Relaxed structures from a DFT study of Ti on Si's site next to interstitial O in SiC (P63mc); 4H polytype, on the Si site with 4 C at 1.88 to 1.89 Å

They can include metastable forms, forms that only their symmetry keeps from distorting, and reference structures, such as a clean host or a free molecule. Many lattices were held, and may come from another functional. Learned potentials proposed many of the starting structures, and made any amorphous part.

A supercell with the defect (80 C, 1 O, 79 Si and 1 Ti atoms, charge -2), relaxed in r2SCAN:
161
Lattice="-6.1558 10.6622 0 7.6948 -2.6655 -10.0772 -12.3116 -5.3311 0" pbc="T T T"
Si -3.079 -5.331 -10.072
Si -4.617 -2.665 -10.071
Si -1.541 -2.662 -10.066
Si 4.625 -2.663 -10.065
Si 0.002 0 -10.071
Si 3.083 0.001 -10.068
Si -7.692 2.66 -10.069
Si -4.618 2.654 -10.059
Si -1.538 2.662 -10.07
Si 0.003 5.335 -10.072
C -6.159 -5.354 -8.226
C -3.082 -5.339 -8.19
C -7.707 -2.659 -8.218
C -4.618 -2.665 -8.175
C -1.535 -2.66 -8.186
C 1.542 -2.662 -8.186
C 4.619 -2.667 -8.18
C -9.254 0.01 -8.225
C -6.166 0.006 -8.217
C -3.056 0.013 -8.223
C 0.007 0.007 -8.183
C 3.082 0.007 -8.182
C -10.776 2.664 -8.194
C -7.699 2.66 -8.185
C -4.619 2.658 -8.174
C -1.531 2.668 -8.183
C 1.54 2.668 -8.19
C -6.16 5.328 -8.182
C -3.079 5.328 -8.189
C 0.001 5.332 -8.185
Si -4.622 -6.221 -7.561
Si -6.186 -3.582 -7.594
Si 0.004 -3.554 -7.554
Si -7.719 -0.875 -7.587
Si -1.536 -0.884 -7.558
Si 1.545 -0.887 -7.554
Si 4.617 -0.891 -7.554
Si -4.606 -0.848 -7.593
Si -9.239 1.775 -7.559
Si -3.073 1.78 -7.553
Si -4.62 4.439 -7.555
Si -1.541 4.446 -7.558
Si 1.538 4.445 -7.559
Si -3.079 7.104 -7.56
Si 0 7.108 -7.555
Si -3.061 -3.565 -7.547
Si -6.162 1.767 -7.534
Si 0.005 1.781 -7.55
Si 3.082 1.786 -7.537
Si -7.697 4.436 -7.549
C -6.29 -3.699 -5.781
C -7.791 -0.835 -5.753
C -4.556 -0.703 -5.779
C -7.711 -6.253 -5.66
C -2.952 -3.626 -5.698
C -9.242 -3.544 -5.653
C -10.793 -0.886 -5.663
C -1.522 -0.885 -5.664
C 1.547 -0.888 -5.661
C -12.311 1.777 -5.66
C -9.247 1.785 -5.664
C -6.164 1.768 -5.651
C -3.055 1.808 -5.66
C 0 1.783 -5.658
C -10.772 4.433 -5.665
C -7.689 4.418 -5.657
C -4.617 4.438 -5.66
C -1.539 4.453 -5.662
C -6.127 7.108 -5.66
C -3.075 7.097 -5.664
Si -6.173 -5.36 -5.051
Ti -4.666 -2.638 -5.088
Si -9.251 0.008 -5.053
Si -3.057 0.029 -5.052
Si -9.227 -5.315 -5.04
Si -10.765 -2.665 -5.037
Si -1.52 -2.674 -5.043
Si -7.637 -2.618 -4.998
Si -6.166 -0.08 -4.998
Si 0.01 0.003 -5.042
Si -7.685 2.648 -5.038
Si -10.77 2.667 -5.039
Si -4.628 2.652 -5.042
Si -1.531 2.681 -5.038
Si -9.22 5.321 -5.04
Si -6.157 5.325 -5.043
Si -3.083 5.326 -5.042
Si -0.003 5.333 -5.04
Si -4.604 7.996 -5.043
Si -1.544 7.983 -5.039
O -6.193 -1.761 -4.368
C -12.313 0.001 -3.15
C -3.078 0 -3.15
C 0.004 0 -3.154
C -13.848 2.661 -3.151
C -6.156 5.328 -3.152
C -3.074 5.335 -3.153
C -7.672 7.996 -3.15
C -4.611 7.99 -3.155
C -9.242 -5.351 -3.149
C -10.796 -2.663 -3.145
C -7.802 -2.732 -3.054
C -9.232 -0.004 -3.148
C -6.151 0.119 -3.055
C -10.772 2.664 -3.148
C -7.703 2.674 -3.147
C -4.606 2.683 -3.15
C -1.542 2.67 -3.149
C -12.314 5.331 -3.148
C -9.227 5.317 -3.148
C -4.534 -2.713 -2.98
Si -6.157 -1.778 -2.597
Si -7.714 -4.46 -2.493
Si -10.77 -4.443 -2.522
Si -12.318 -1.777 -2.519
Si -9.255 -1.79 -2.495
Si -3.054 -1.786 -2.493
Si -13.847 0.889 -2.52
Si -10.766 0.884 -2.521
Si -7.693 0.909 -2.496
Si -4.612 0.914 -2.496
Si -1.541 0.884 -2.528
Si -15.391 3.548 -2.526
Si -6.156 3.55 -2.523
Si -12.309 3.558 -2.523
Si -9.227 3.556 -2.524
Si -3.079 3.56 -2.525
Si -10.755 6.204 -2.491
Si -7.695 6.219 -2.523
Si -4.619 6.216 -2.528
Si -6.148 8.884 -2.528
C -10.769 -4.443 -0.624
C -12.313 -1.776 -0.624
C -9.245 -1.77 -0.601
C -6.161 -1.775 -0.619
C -13.851 0.887 -0.629
C -10.774 0.889 -0.625
C -7.704 0.894 -0.602
C -4.601 0.895 -0.601
C -1.533 0.884 -0.636
C -12.31 3.549 -0.629
C -15.393 3.552 -0.635
C -9.224 3.557 -0.63
C -6.153 3.552 -0.623
C -3.077 3.555 -0.632
C -13.848 6.203 -0.599
C -10.774 6.195 -0.593
C -7.695 6.222 -0.623
C -4.622 6.22 -0.637
C -9.215 8.896 -0.596
C -6.156 8.889 -0.637
Si -7.687 -2.661 -0.004
Si -6.155 -0.011 -0.006
Si 0.002 0 -0.006
Si -13.854 2.668 -0.01
Si -10.762 2.67 -0.015
Si -1.54 2.656 -0.018
Si -6.157 5.331 0
Si -3.084 5.332 -0.011
Si -10.783 7.999 -0.016
Si -4.625 8 -0.017
